First-principles data

## C4H14O6P2Sn (P21/c)
r2SCAN+rVV10 results
average on-site force constant of Sn: 326 N/m
average on-site force constant of H: 216 N/m
average on-site force constant of C: 769 N/m
average on-site force constant of P: 980 N/m
average on-site force constant of O: 369 N/m

## ScInIrO6 (P-31c, trigonal)
r²SCAN results
average on-site force constant of Sc: 227 N/m
average on-site force constant of In: 191 N/m
average on-site force constant of Ir: 731 N/m
average on-site force constant of O: 215 N/m

## MgHgS2 (I-42d)
r²SCAN results
average on-site force constant of Mg: 110 N/m
average on-site force constant of Hg: 68 N/m
average on-site force constant of S: 120 N/m

## orthorhombic antiperovskite Ca3PN
r²SCAN results
average on-site force constant of Ca: 100 N/m
average on-site force constant of P: 73 N/m
average on-site force constant of N: 132 N/m

## C38-type MnAlGe
r²SCAN results
average on-site force constant of Mn: 159 N/m
average on-site force constant of Al: 116 N/m
average on-site force constant of Ge: 149 N/m

## IrAsS4 (C2/m, monoclinic)
r2SCAN+rVV10 results
average on-site force constant of Ir: 375 N/m
average on-site force constant of As: 195 N/m
average on-site force constant of S: 167 N/m

## AgAlCr4Se8 (F-43m, cubic)
r²SCAN results
average on-site force constant of Ag: 77 N/m
average on-site force constant of Al: 135 N/m
average on-site force constant of Cr: 166 N/m
average on-site force constant of Se: 136 N/m

## Lu2CAt2 (P-3m1)
r2SCAN+rVV10 results
average on-site force constant of Lu: 132 N/m
average on-site force constant of C: 102 N/m
average on-site force constant of At: 83 N/m

## SnGe3O8 (Immm)
r²SCAN results
average on-site force constant of Sn: 516 N/m
average on-site force constant of Ge: 397 N/m
average on-site force constant of O: 284 N/m

## LiInO2 (I41/amd)
r²SCAN results
average on-site force constant of Li: 39 N/m
average on-site force constant of In: 292 N/m
average on-site force constant of O: 161 N/m

## PbVO3Cl (Pnma)
r2SCAN+rVV10 results
average on-site force constant of Pb: 64 N/m
average on-site force constant of V: 620 N/m
average on-site force constant of O: 237 N/m
average on-site force constant of Cl: 63 N/m

## D022 HfGa3 (I4/mmm, tetragonal)
r²SCAN results
average on-site force constant of Hf: 197 N/m
average on-site force constant of Ga: 98 N/m